First-principles data

- adsorbate-free TiN(100) versus a-Si₃N₄ with coverages of 4.3 NH₂ nm⁻² and 4.3 NH nm⁻², initial uptake of (2,4-dimethylpentadienyl)(ethylcyclopentadienyl)ruthenium after the inhibitor bis(dimethylamino)dimethylsilane (100 Pa; a layer with a one-molecule gap in each cell wherever it stays), precursor partial pressure 10 Pa: transition-state theory on optB88-vdW//r2SCAN+rVV10 (no better than guessing on published processes) (remark: r2SCAN+rVV10 missed its lab check on sticking probabilities; first steps on ideal surfaces, not a film's selectivity; one patch of a glass that a learned potential made; the limits are for a further step that takes 1 s or no time; the slab has a lower form; this approach missed its lab check on selectivity; uptake on Si3N4 may be too low; uptake on TiN(100) is rough) lower bound of log10 of the TiN(100)-to-Si₃N₄ uptake-rate ratio at 150 °C -13.3, lower bound of log10 of the TiN(100)-to-Si₃N₄ uptake-rate ratio at 350 °C 1.1, upper bound of the log10 uptake-rate ratio of TiN(100) to Si₃N₄ at 150 °C -5.3, upper bound of the log10 uptake-rate ratio of TiN(100) to Si₃N₄ at 350 °C 4.6